We ran HSE06 hybrid DFT on a Si vacancy close to the interface between pseudomorphic Si and the underlying Si$_{0.75}$Ge$_{0.25}$(001) (site with 4 bonded Si neighbours, 2.0 Å into Si from interface 1) (remark: one site in one model; a nearby site is lower; a lower state of another sort isn't counted; this method missed its lab check) and found that its ε$_{vert}$(0→-1) − E$_{VBM}$(Si$_{0.75}$Ge$_{0.25}$) is 0.71 eV, its reorganisation energy released in charge state -1 after vertical charge transition from 0 is 0.20 eV, its ε$_{vert}$(-1→0) − E$_{VBM}$(Si$_{0.75}$Ge$_{0.25}$) is 0.38 eV, its reorganisation energy released in charge state 0 after vertical charge transition from -1 is 0.14 eV and its configuration-coordinate difference ΔQ between the 0 and -1 charge states is 3.2 amu^½ Å. We ran HSE06 hybrid DFT on near-interface V_Si in a SiO$_2$/Si$_{0.75}$Ge$_{0.25}$(110) stack (Si$_{0.75}$Ge$_{0.25}$ strained to Si) (distance into Si$_{0.75}$Ge$_{0.25}$ from interface 2: 0.8 Å, first coordination shell of 1 O and 3 Si) (remark: one site in one model; one charge is only metastable; includes a wider rearrangement of the stack; its rebonding leaves an atom further out short of a bond; not converged with the cell's size; this method missed its lab check) and found that its ε$_{vert}$(+2→+1) − E$_{VBM}$(Si$_{0.75}$Ge$_{0.25}$) is -0.19 eV, its reorganisation energy released in charge state +1 after vertical charge transition from +2 is 0.22 eV and its configuration-coordinate difference ΔQ between the +2 and +1 charge states is 2.4 amu^½ Å. We ran HSE06 hybrid DFT on a near-interface germanium interstitial in HfO$_2$/SiO$_2$/strained Si$_{0.75}$Ge$_{0.25}$(001) (lattice-matched in plane to Si) (0.9 Å into the Si0.75Ge0.25 from interface 4, the lower (001) face of Si0.75Ge0.25 against SiO2, bonded to 3 O at charge +2, bonded to 2 Si at charge -1) (remark: one site in one model; one charge is only metastable; its depth differs with its charge; this method missed its lab check; includes rebonding) and found that its ε$_{vert}$(+2→+1) − E$_{VBM}$(Si$_{0.75}$Ge$_{0.25}$) is 0.99 eV, its reorganisation energy released in charge state +1 after vertical charge transition from +2 is 1.15 eV and its configuration-coordinate difference ΔQ between the +2 and +1 charge states is 36.2 amu^½ Å.